Computed values

Calculations on the orthorhombic Cd2(OH)2ClF (010) surface (space group Pmc21) (against: Si) with HSE06, as a correction to r2SCAN+rVV10 yield a HSE06 ionization potential of 8.05 eV and a HSE06 electron affinity of 3.93 eV.
With HSE06, as a correction to r2SCAN+rVV10, we obtain for the (001) surface of K2WS4 (space group Pnma) (against: water) a HSE06 ionization potential of 5.48 eV and a HSE06 electron affinity of 2.94 eV.
Calculations on the rhombohedral Ba3Mo2O9 (01-12) surface (space group R-3c) (against: GaAs) with HSE06, as a correction to r2SCAN+U yield a HSE06 ionization potential of 6.92 eV and a HSE06 electron affinity of 2.71 eV.
With HSE06, as a correction to r2SCAN+rVV10, we obtain for the tetragonal ordered Mg0.75Cd0.25Te (110) surface (space group I-42m) (atoms: as cut, against: water) a HSE06 ionization potential of 5.43 eV and a HSE06 electron affinity of 2.42 eV.